First-principles data

Q: What does ωB97M-V//ωB97X-D3(BJ) give for the gas-phase dissociative ionization e⁻ + SiF3(hfac) → SiF2(hfac) + F⁺ + 2 e⁻ (hfac: hexafluoroacetylacetonato) (remark: not checked against measurements)?
A: The thermochemical threshold at 0 K is 21.89 eV.

Task: estimate the r2SCAN-D4//ωB97X-D3(BJ) result for the gas-phase ligand exchange CuCl + SiH(CH3)3 → CuH + SiCl(CH3)3 (remark: not checked against measurements; the saddle lies below the separated products).
Answer: activation enthalpy ΔH‡ at 298 K for the singlet pathway from isolated reactants -58.7 kJ mol⁻¹

Q: What does rev-vdW-DF2//r2SCAN+rVV10 give for the reaction [CH3S]* + Hf(NMe2)4 → NMe2* + [CH3S]Hf(NMe2)3 (Hf(NMe2)4 = tetrakis(dimethylamido)hafnium) at a full inhibitor layer of methanethiol (bound by MeSH → CH3S* + ½ H2; 8.1 per nm²) on clean tungsten (110) surface (1.48 nm² cell) (remark: not checked against measurements; from a constrained structure, not a true saddle)?
A: The TS energy relative to separated reactants is 4.78 eV and the transition-state energy relative to the adsorbed state is 5.41 eV.

Q: What does a collision-limit estimate on r2SCAN-D4//PBE0-D3(BJ) give for the gas-phase reaction Cu(C5Me5) → Cu + C5Me5 (remark: not checked against measurements)?
A: The log10(k∞,max/s⁻¹) at 200 °C is -0.9, the log10(k∞,max/s⁻¹) at 300 °C is 2.3 and the log10(k∞,max/s⁻¹) at 400 °C is 4.6.

Task: estimate the rev-vdW-DF2//r2SCAN+rVV10 result for H2O adsorbed on a full inhibitor layer of 1,2,4-triazole (bound by triazole + OH* → C2H2N3* + H2O; 3.4 per nm²) on amorphous SiO2 with 4.1 OH/nm² (1.45 nm² cell) (remark: r2SCAN+rVV10 missed its lab check on layers' densities and losses; one patch of a glass that a learned potential made; the slab has a lower form).
Answer: energy of molecular adsorption, with negative values meaning bound -0.62 eV

Task: estimate the r2SCAN + spin-orbit coupling result for rock-salt LaSe (Fm-3m, no. 225) (r2SCAN structure) (remark: without dispersion, so weakly bound layers or chains may lie too far apart).
Answer: G/A (ballistic) across (001) 0.585 ×10¹⁵ S/m², G/A (ballistic) across (110) 0.613 ×10¹⁵ S/m² and G/A (ballistic) across (111) 0.624 ×10¹⁵ S/m²

Q: What does PBEsol give for Al4Pt13Y6 (Im-3m, no. 229) (r2SCAN structure)?
A: The mean Fermi velocity v_F is 4.64 ×10⁵ m/s.

Q: What does HISS give for a Si-site vacancy in 3C-CSi (F-43m, no. 216) (net spin 1 μB at charge +1 and 0 μB at charge 0) (remark: the same atoms are lower as another defect; may be a broken-symmetry spin state; the spin is unsure; from an extrapolated curve; such barriers missed their lab check, and real ones can be far lower)?
A: The Marcus activation energy for hole capture by the defect in charge state 0 is 0.05 eV.

Task: estimate the r2SCAN ΔSCF on r2SCAN+rVV10 geometries result for a surface Rh atom (bonded to H and 9 Rh; level with the adsorbate-free surface's top heavy atom; one of 2 alike) beside reacted CH2 (split into CH (on Rh) and H (on Rh)) on adsorbate-free Rh(111) (coverage 1.01 per nm²) (remark: other products may be lower).
Answer: rhodium 3d5/2 electron binding energy below the Fermi level after calibration against a single experimental peak 306.75 eV, Rh 3d5/2 chemical shift referenced to the substrate's own Rh 3d5/2 line -0.47 eV, Rh 3d5/2 XPS shift due to initial-state effects, measured from the substrate's own peak -0.52 eV and final-state relaxation term in BE(Rh 3d5/2) − BE(substrate Rh 3d5/2) 0.05 eV

Q: What does optB88-vdW//rev-vdW-DF2 give for adsorbed CH2CNHCH2 on Ru(0001) (remark: the same calculation in rev-vdW-DF2 missed its lab check)?
A: The energy of formation from CH4(g), NH3(g) and H2(g) is 2.31 eV.

Q: What does ωB97X-D3(BJ) give for gaseous AlMe2(PH3)⁺ (singlet, cation of: dimethyl(phosphine)aluminium)?
A: The charge on the Al atom from Hirshfeld population analysis (HPA) is 0.68 e, the Hirshfeld charge per methyl ligand is -0.07 e and the total Hirshfeld charge q of the PH3 moiety is 0.47 e.

Task: estimate the LAK + Boltzmann transport with a constant mean free path result for Ca2MgPt2 (Immm, no. 71) (r2SCAN structure, axes a < b < c) (remark: the same calculation in r2SCAN missed its lab check).
Answer: effective carrier density derived from the magnitude of the averaged Hall coefficient at 295 K 7.75 ×10²² cm⁻³ and ratio of Hall mobility to mean free path (in nm) at 295 K 0.547 cm²/(V s)